First-principles data

Calculations on a neutral Cu interstitial in zinc-blende AlAs (F-43m) (54-atom cell, As-rich) with PBE+D3(BJ) (remark: doubtful: it includes the strain energy of another functional's geometry) yield a formation energy of 1.83 eV.

Calculations on the (100) surface of Ag2PdSn (Pmmn) (9.3 Å film) with LDA yield a surface energy of 1.06 J/m2.

Calculations on Nb substituting for V (3-fold site) in V5B2Si (Fmmm) (1 in 20) with PBE yield a substitution energy of 0.32 eV.

Calculations on a 2D slab of TlGaSeTe (R3m, no. 160) (N = 3 layers) with rev-vdW-DF2 (remark: doubtful) yield a work function of 4.26 eV.